Computed values

According to r²SCAN+rVV10, In2SbTe3 [Immm] has a volume of 30 Å³/atom.